First-principles data

HfZrGe2O8 [I-4] by MACE-MPA-0+D3(BJ) (machine-learned potential) → elastic constant C44 77.60 GPa, Poisson's ratio νH in the Hill approximation 0.312, aggregate compressional wave velocity VP 6.964 km/s, transverse wave speed cT in a polycrystalline solid 3.641 km/s, elastic-constant Debye temperature TD 553.0 K